Compound, Symmetry, Case, Theory, Average strain perpendicular to the loading direction [%]
TiSn3S8, No. 166, +2% uniaxial deformation along [11-20], DFT-PBEsol, -0.480
CoNiGe4, No. 166, +0.5% uniaxial deformation along [0001], DFT-PBEsol, -0.172
Zn2SSe, No. 160, +0.75% uniaxial deformation along [1-100], DFT-PBE, -0.211
CdZnO2, No. 156, +0.75% uniaxial deformation along [0001], DFT-PBEsol, -0.319
ZnSiO3, No. 155, +1.2% uniaxial deformation along [0001], DFT-PBE, -0.218
TiSnSe4, No. 156, +2.25% uniaxial deformation along [0001], PBE+D3(BJ), -0.233
WMoN2, No. 156, +2.4% uniaxial deformation along [11-20], DFT-PBEsol, -0.591
BiSbTe3, R3m, +1.5% uniaxial strain along [1-100], PBE+D3(BJ), -0.496